Simulation summary

| Crystal | Space group | System | Method | VBM depth below vacuum [eV] |
|---|---|---|---|---|
| stannite Cu2MnSnSe4 | I-42m | (103) surface, ending in Se over Mn, from the bulk band edges | r2SCAN meta-GGA | 5.67 |
| ScAsS3 | Pnma | (101) surface, ending in As over S and S, from the bulk band edges | HSE06 hybrid DFT | 5.55 |
| scheelite calcium tungsten oxide(001) slab | - | 2 O termination above CaW, from the bulk band edges | HSE06 hybrid DFT | 8.68 |
| InTeI(100) slab | P2_1/c | I termination above Te, from the bulk band edges | r2SCAN+rVV10 | 6.22 |
| CdSiN2(100) slab | Pna2_1 | N termination above CdSi, from the bulk band edges | r2SCAN meta-GGA | 5.51 |
| NiAs-type magnesium telluride(10-10) slab | P6_3/mmc | Te termination above 2 Mg, from the bulk band edges | r2SCAN+rVV10 | 5.94 |
| BaSn(AsO4)2 | C2/m | (100) surface, ending in O over O, from the bulk band edges | r2SCAN meta-GGA | 9.04 |
| antifluorite lithium selenide(111) slab | Fm-3m | Li termination above Se, from the bulk band edges | HSE06 hybrid DFT | 5.02 |